Calculated properties

1. ScCuP2 in P4/nmm, #129: MACE-MPA-0 (machine-learned potential) formation energy -0.82 eV per atom
2. ordered InAs0.5Sb0.5 in P3m1, #156: PET-OMAD-S (machine-learned potential) volume 31.4 Å³ per atom
3. ordered PbS0.5Se0.5 in R-3m, #166, As_Se defect, 1 in 7: PBE lattice constant a 4.306 Å, lattice constant c 21.09 Å, mean distance from the doped site to its 6 nearest neighbours 2.986 Å, change in volume per atom -1.224 %
4. Zr3Te2S in R32, #155, (10-10) facet, 9.2 Å film: PBE surface energy 1.03 J/m²